Simulation summary

tetragonal MgCdSi₂As₄ (I4̄) was studied in DFT (PBEsol), where its lowest zone-centre optic mode frequency (negative when imaginary) equals 54.81 cm⁻¹. monoclinic Rb₃GaP₂O₈ (C2/m) was studied in MACE-MPA-0 (machine-learned potential), where its Hill-averaged shear modulus G_H equals 32.22 GPa, its E_Hill equals 82.24 GPa, its Poisson's ratio (Voigt–Reuss–Hill average) equals 0.276, its polycrystalline P-wave velocity equals 5.031 km/s, its transverse sound velocity v_t of the polycrystalline aggregate equals 2.797 km/s and its Debye temperature derived from elastic moduli equals 377.2 K. cubic Sc₆Zn₂CO (Fm3̄m) was studied in HSEsol, where its compression modulus equals 109 GPa. Within DFT (r2SCAN), monoclinic intermetallic CrCo₂Ni₂ (C2/m) (remark: doubtful) is found to have a mean Co–neighbor distance (12 nearest neighbors) of 2.495 angstrom and a mean Ni–neighbor distance (12 nearest neighbors) of 2.498 angstrom. orthorhombic intermetallic CoCuAl₂ (Cmme) was studied in MS0, where its V/N equals 12 A^3/atom. Within GLLB-SC, cubic Cd₄TeS₃ (P4̄3m) is found to have a theoretical bandgap of 1.7 eV. orthorhombic CsRb₃Sr₂Ca₂As₄ (Fmm2) (at a pressure of 1.5 GPa) was studied in DFT (PBEsol), where its theoretical bandgap equals 1.2 eV. orthorhombic Zn₅Se₃Te₂ (Imm2) was studied in r2SCAN+D3(BJ), where its theoretical bandgap equals 1.6 eV. orthorhombic Be₂HgSSe₂ (Cmc2₁) was studied in vdW-DF3-opt2, where its E_form equals -0.7 eV per atom. trigonal tungsten rhenium oxide (WRe₂O₈) (P3̄m1) was studied in hybrid DFT (HSE06), where its density of states N(E) averaged over approximately E_F ± 0.4 eV equals 0.287 states/eV per atom. Ba2Sb (I4/mmm) (-1.5% uniaxial strain along [110]) was studied in HSE03, where its theoretical bandgap equals 0.0 eV. cubic tantalum palladium antimonide (Ta₆PdSb) (Pm3̄) was studied in DFT (r2SCAN), where its density of states N(E) averaged over approximately E_F ± 0.2 eV equals 1.365 states/eV per atom. rhombohedral yttrium lutetium aluminum oxide (YLuAl₂O₆) (R3̄) was studied in DFT (PBEsol), where its electron band mass equals 0.43 m₀. Within HSEsol, tetragonal intermetallic NiAu₂ (I4/mmm) (remark: without LO-TO splitting) is found to have an ω_max(Γ) of 214 cm⁻¹. orthorhombic intermetallic PtPd₂ (Cmcm) (uniaxial strain ∥ [001]: -3%) was studied in DFT (PBEsol) (remark: without LO-TO splitting), where its ω_max(Γ) equals 228 cm⁻¹. Within DFT (r2SCAN), tetragonal intermetallic V₄MoAl (P4/mmm) (at a pressure of 2 GPa) is found to have a V/N of 14 A^3/atom. BaCo2Sb2 (I4/mmm) was studied in hybrid DFT (HSE06) (remark: doubtful: it relaxed to a cell whose proportions differ from the given one's by over 8%), where its c44 equals -8.55 GPa and its maximum local spin moment equals 2.008 μ_B. InGa2Al3Sb6 (P3m1) (at 3 GPa) was studied in DFT (r2SCAN), where its theoretical bandgap equals 0.6 eV. tetragonal Cu₂InBTe₄ (I4̄) was studied in hybrid DFT (HSE06), where its E_form equals -0.2 eV per atom. cubic intermetallic ZrIrCoAl (F4̄3m) was studied in DFT (LDA) (remark: doubtful: the smearing may have much effect on the result), where its maximum local spin moment equals 0.524 μ_B. When ScF3 (Pm-3m) is measured, the formation enthalpy is -1629.2 kJ/mol (298 K). Within OFR2, rhombohedral ScF₃ (R3̄c) is found to have an E_form of -3.9 eV per atom. monoclinic MgSnSSe (C2/m) was studied in optB88-vdW, where its V/N equals 23 A^3/atom. Within hybrid DFT (HSE06), SrPt2Au3 (P6/mmm) is found to have a density of states N(E) averaged over approximately E_F ± 0.2 eV of 0.256 states/eV per atom. Within PBEsol+DMFT, tetragonal copper silver vanadium telluride (Cu₂AgVTe₄) (P4̄2m) is found to have a theoretical bandgap of 0.3 eV.